Ge5S3Te2 [Immm] by r2SCAN meta-GGA -> mean atomic volume 22.5 Å3/atom